Formula	System	Functional	Attractive force drawing WCl back to the surface after 159.84 fs [eV/Å]	Attractive force drawing WCl back to the surface after 208.24 fs [eV/Å]	Attractive force drawing WCl back to the surface after 261.83 fs [eV/Å]
initially clean W(110) surface with Cl at a coverage of 3.5 × 10¹⁴ cm⁻²	recoil ejection of WCl from the surface, single trajectory, E<sub>recoil</sub> = 12.74 eV, whole-group kick of WCl (shared ligands counted) outward along the surface normal, 10 W-W + 2 Cl-W anchoring bonds, W depth 1.91 Å below the highest atom, 0.85 nm² cell at 0 K	r2SCAN molecular dynamics	1.67	0.84	0.29